Simulation summary

compound  space group  system  functional  relative volume change at 0.8% mean linear strain [%]  relative volume change at 2% mean linear strain [%]  relative volume change at 4% mean linear strain [%]
RuSi  Pm-3m  in hydrostatic tension  r2SCAN  2.4  6.1  12.5